Computed values

Within GGA-PBEsol, B2 MoTa is found to have an enthalpy of formation of -0.2 eV atom⁻¹.

Y2NiMnO6 (P-6m2) was studied in GGA-PBE, where its enthalpy of formation equals -2.4 eV atom⁻¹.

Ti8O13 (R-3, rhombohedral) was studied in GGA-PBE, where its enthalpy of formation equals -3.0 eV atom⁻¹.

MgSnSeTe (P3m1, trigonal) was studied in RPBE, where its enthalpy of formation equals -0.6 eV atom⁻¹.

ScB5P6 (P-62m, hexagonal) was studied in PET-OMAD-S (machine-learned potential) (remark: doubtful: it includes the strain energy of another functional's geometry), where its enthalpy of formation equals 0.2 eV atom⁻¹.

Pt3V4O13 (R3m) was studied in PBE+U, where its enthalpy of formation equals -1.5 eV atom⁻¹.

Within PBE+D3, AgRbBrI (R3m, rhombohedral) (remark: doubtful: it includes the strain energy of another functional's geometry) is found to have an enthalpy of formation of -1.1 eV atom⁻¹.

W2V2SSe7 (P3m1, trigonal) was studied in GGA-PBE (remark: doubtful: it includes the strain energy of another functional's geometry), where its enthalpy of formation equals -0.6 eV atom⁻¹.

Within revPBE, InBAsSb (R3m) is found to have an enthalpy of formation of 0.2 eV atom⁻¹.

tungsten triselenide (P4/nmm, tetragonal) was studied in SCAN (remark: doubtful: it includes the strain energy of another functional's geometry), where its enthalpy of formation equals 0.2 eV atom⁻¹.

Within GGA-PBE, Al4NiCu2Ir (Pmm2, orthorhombic) (remark: doubtful: it includes the strain energy of another functional's geometry) is found to have an enthalpy of formation of -0.5 eV atom⁻¹.

NbV2TiO8 (Cmm2, orthorhombic) was studied in WC (remark: doubtful: it includes the strain energy of another functional's geometry), where its enthalpy of formation equals -2.7 eV atom⁻¹.

Within SCAN, Au2CaBaSi2 (Pmm2, orthorhombic) (remark: doubtful: it includes the strain energy of another functional's geometry) is found to have an enthalpy of formation of -0.7 eV atom⁻¹.

GeZrO4 (P-4m2, tetragonal) was studied in WC (remark: doubtful: it includes the strain energy of another functional's geometry), where its enthalpy of formation equals -2.4 eV atom⁻¹.

Within PBE+U, ilmenite-type MnCoO3 is found to have an enthalpy of formation of -1.7 eV atom⁻¹.

A sheet of NbMoSe4 was studied in MACE-MPA-0 (machine-learned potential), where its enthalpy of formation equals -0.8 eV atom⁻¹.